Calculated properties

europium iron hydride (Eu2FeH6) in Fm-3m by r2SCAN => ΔHf -0.58 eV/atom